DFT results

orthorhombic RbNd2CuS4 (space group #63) | HSE06 (remark: 4f levels left out) | computed least direct gap 1.87 eV
monoclinic KLiNi2O4 (space group #12) | r2SCAN | computed least direct gap 0.68 eV